{"formula": "Mo4 V3 W4(80-1) surface", "sg": "No. 12", "xc": "r²SCAN", "surface energy [J/m²]": 3.2}
{"formula": "Cd2 Ga1 Li1 S4(101) surface", "sg": "No. 121", "xc": "r2SCAN+rVV10", "surface energy [J/m²]": 0.7}
{"formula": "Ga8BiAs7", "sg": "F-43m", "case": "(111) surface", "xc": "r²SCAN", "remark": "may be polar", "surface energy [J/m²]": 0.9}
{"formula": "Fe3 Ni2(105) surface", "sg": "No. 139", "xc": "r²SCAN", "surface energy [J/m²]": 2.3}